Calculated properties

formula	system	method	remark	result
adsorbate-free Cu (111) facet	surface Cu atom (bonded to 9 Cu, and to Sc of the adsorbate; level with the adsorbate-free surface's top heavy atom) beside intact adsorbed ScCp3, coverage 1.14 per nm²	RPBE ΔSCF on r2SCAN+rVV10 geometries	its lab check passed, but had no case like this; partly dissociated, with a bond stretched by over 18%	Cu 2p3/2 binding energy (referenced to the Fermi level, calibrated to one measured line) 932.65 eV; EB(Cu 2p3/2) − EB(substrate Cu 2p3/2) -0.16 eV
bare Cu2O (111) substrate	surface Cu atom (bonded to H and O, and to 2 Si of the adsorbate; 0.1 Å below the adsorbate-free surface's top heavy atom) beside reacted Si2H6 (split into SiH3 (on Cu and O) and SiH3 (on Cu)), coverage 0.81 per nm²	r2SCAN ΔSCF on r2SCAN+rVV10 geometries	its lab check passed, but had no case like this; another termination may be more stable; the surface is metastable, as it has a lower form; includes a rearrangement of the slab; its calibration, in a metal, may not carry over; other products may be lower; less sure for a transition metal in a compound	EB(Cu 2p3/2) (adsorbate-free surface E_vac = 0, calibrated to one experimental line) 938.34 eV